| Crystal | Space group | Case | Method | Remark | ²⁹Si isotropic hyperfine coupling constant [MHz] | Silicon-29 dipolar hyperfine coupling constant (A∥ − A_iso)/2 [MHz] |
|---|---|---|---|---|---|---|
| 4H-SiC | - | F_{C}–Si_{C} pair, 4H polytype, charge 0, spin 1/2, on the quasi-cubic site of C and the quasi-cubic site of C, about C1 symmetry, nucleus: Si with 4 Si at 2.17 to 2.21 Å, part of the defect, 3.51 Å from the atom with the most spin | HSE06 | the isotropic part lacks core polarization | -12.6 | -2.05 |
| diamond cubic Si | Fd3̄m | Au_{Si}–Sb_{Si} pair, charge -1, spin 1/2, about Cs symmetry, nucleus: Si with 4 Si at 2.36 to 2.37 Å, 3.8 Å from the atom with the most spin, mean of 2 alike | PBEsol on HSE06 geometries | the isotropic part lacks core polarization | -15.7 | -3.16 |